First-principles data

With DFT (r2SCAN), we obtain for a (20$\bar{2}$3) slab of Li$_8$Sb (lithium antimonide) in P$\bar{3}$m1 a γ$_{surf}$ of 0.54 J/m2. With DFT (r2SCAN), we obtain for AlO$_2$H in R$\bar{3}$m a net magnetization of 0.00 μB/atom. Calculations on SrZnOTe in P6$_3$mc (carriers: holes) with PBEsol, with HSE06's band energies yield a μ$_h$ (best axis, full matrix elements) of 110 cm²/(V s), a μ$_p$ in the basal plane of a uniaxial (tetragonal, trigonal or hexagonal) crystal of 110 cm²/(V s), a c-axis hole mobility (tetragonal, trigonal or hexagonal crystal) of 12 cm²/(V s), a μ(m*$_{DOS}$/m$_0$)^(3/2) for holes of 25 cm²/(V s), a hole momentum relaxation time of 14 fs and a p-type Seebeck coefficient magnitude predicted by that model for 10¹⁸ carriers/cm³ of 370 μV K⁻¹. Calculations on ZnBeSi$_2$N$_4$ in I$\bar{4}$ with r²SCANh yield a calculated smallest valence-to-conduction band separation at the same k-point of 4.97 eV, a ρ$_{calc}$ of 4.20 g/cc and an E$_{hull}$ (compound itself excluded from the hull) of 54 meV per atom. With Boltzmann equation in r²SCAN, we obtain for Tl2Ba2Bi2Mg11F34 in P-1 (temperature: 300) an isotropic average of the lattice thermal conductivity tensor at room temperature (Boltzmann transport, r2SCAN meta-GGA) of 1.29 W/mK, a smallest principal value of the lattice thermal conductivity tensor at room temperature from the Boltzmann transport equation with r²SCAN of 1.17 W/mK, a κ$_L$ anisotropy (max/min) at room temperature from the r²SCAN phonon BTE of 1.17, a r2SCAN average phonon linewidth-to-frequency ratio at room temperature of 4.1 % and a fractional contribution of intermode tunnelling to κ$_{ph}$ at room temperature from the phonon Boltzmann equation in r2SCAN of 54.19 %. Calculations on CuGa2Al2 in I4/mmm (spin-orbit: if heavy) with anisotropic Eliashberg theory in r²SCAN yield a T$_c$ (anisotropic Eliashberg, r2SCAN, any SOC correction included) of 1.4 K. Calculations on ZnBe$_2$Se$_3$ (zinc beryllium selenide) in P3m1 with r²SCAN+rVV10 yield a formation energy of -0.87 eV atom⁻¹. With DFT (r2SCAN), we obtain for Sc$_7$Zn$_3$B$_{10}$ (scandium zinc boride) in Amm2 a bulk elastic modulus of 138 GPa. Calculations on Li$_5$SbO$_5$ in C2/m with DFT (r2SCAN) yield a ρ$_{calc}$ of 3.68 g/cc, an E$_{hull}$ (compound itself excluded from the hull) of -17 meV per atom and a cohesive energy of 4.26 eV atom⁻¹. Calculations on Be2MoO4 in Pnma with DFT (r2SCAN) yield a max. atomic moment of 0.91 μ_B, a saturation magnetisation μ_0M_s of 0.00 T and an energy of the lowest non-ferromagnetic order relative to the ferromagnetic state of -4 meV per magnetic atom. Calculations on Tl$_2$Pb$_2$ZrO$_5$ (thallium lead zirconium oxide) in C2/m with r²SCANh yield a volume per atom of 17.9 Å³ per atom. With HSE06, of the electrons alone, at long wavelengths, we obtain for Pb$_2$Bi$_2$Ti$_4$O$_{13}$ (lead bismuth titanium oxide) in Imm2 an optical anisotropy Δn of 0.136 and a refr. index of 2.509. With r²SCAN+U, we obtain for CaFeSn(PO$_4$)$_3$ in R3c a volume per atom of 13.2 Å³ per atom. With Boltzmann equation in the hybrid HSE06, with Sc's mass set to 79, we obtain for ScHSe in P-6m2 (temperature: 300, grain: 20, mass of: Sc, mass: 79.0) an average lattice thermal conductivity at room temperature from the Boltzmann transport equation (HSE06, mass of one element changed) of 26.96 W/mK, a κ$_L$ along the highest-κ$_L$ direction with one element's mass modified (BTE, HSE06, 300 K) of 32.79 W/mK, a lowest directional κ$_L$ at room temperature from the HSE06 phonon Boltzmann transport equation with one element's mass modified of 24.05 W/mK, a lattice thermal conductivity anisotropy ratio κ$_{max}$/κ$_{min}$ at room temperature (BTE, HSE06, one element's mass changed) of 1.36, a mean lattice thermal conductivity κ$_l$ at room temperature from HSE06 Boltzmann transport, with all elements monoisotopic and one assigned a different mass of 32.39 W/mK and a mean relative phonon linewidth at room temperature (BTE, HSE06, one element's mass changed) of 0.31 %. With DFT (r2SCAN), we obtain for MgGaAsS in R3m a calculated bandgap energy of 1.59 eV. With DFT (r2SCAN), we obtain for LiLu$_2$AgMg$_8$S$_{12}$ in Pm a net magnetization of 0.00 μB/atom.